First-principles data

compound; space group; system; functional; remark; result
Sc₄GeSe₂S; P2/m; -; HSE06; -; formation energy -1.7 eV per atom
Ti3TaMoAl; I4/mmm; -; r²SCAN; -; electronic DOS in a window of about ±0.4 eV centered on the Fermi energy 1.188 states/eV per atom
ordered Zn₀.₅Hg₀.₅Se; Cm; -; PBEsol; -; volume per atom 25 Å^3/atom
ordered Ta₂.₅Nb₀.₅Si₂; P4/m; -; PBEsol; -; "polycrystalline longitudinal elastic wave velocity v_l 5.695 km/s; transverse wave speed c_T in a polycrystalline solid 3.234 km/s; Debye temperature from elastic wave velocities 429.5 K"
Cu₃Si₂; R3̄m; -; PBEsol; without LO-TO splitting; ω_max(Γ) 342 cm⁻¹
PdMoHf₂; Cmmm; -; HSE06; -; volume per atom 18 Å^3/atom
GaRu₂Ca₂Si; P4mm; -; HSE06; -; volume per atom 21 Å^3/atom
SrBa₃Ge₂S₈; Pm; same cell size and shape as Ba₃SrGe₂Se₈; SG4; -; calculated min. direct gap 2.452 eV
Mg4Zn2S4TeSe; Cm; -; PBEsol; -; calculated min. direct gap 2.432 eV
ZnCaGe; P6₃mc; at a pressure of 0.5 GPa; HSE06; doubtful: it relaxed to a cell whose proportions differ from the given one's by over 8%; calculated E_gap 0.0 eV
GaNi₂Zr₂Sb; I4̄2d; -; HSE06; -; formation energy -0.8 eV per atom
ordered Ba₀.₇₅Ca₀.₂₅Se; Pm3̄m; -; r²SCAN; -; volume per atom 34 Å^3/atom